Computed values

formula & symmetry & system & functional & remark & result \\
\hline
Li2SrGeS4 & I-42m & - & LDA & - & lowest q = 0 optical phonon frequency ν_opt (minus sign if imaginary) 105.7 cm^-1; mean high-frequency relative permittivity 5.329; n_avg (long-wavelength limit, mean over directions) 2.308 \\
B1 NaI & - & (111) in-plane biaxial strain of +1% & AM05 & - & harmonic mean of the directional hole effective masses 0.800 mₑ; strain energy 0.206 meV/atom; half-trace of the in-plane stress tensor (compression negative) 0.239 GPa \\
Al3P2As & P3m1 & - & GFN1-xTB (tight binding) & without LO-TO splitting & highest-frequency Γ mode without LO–TO splitting 414 cm^-1 \\
SnPb₆S₇ & R-3m & external pressure of 1.5 GPa & PET-MAD-S 1.6 (machine-learned potential) & - & volume per atom 25.8 Å3/atom \\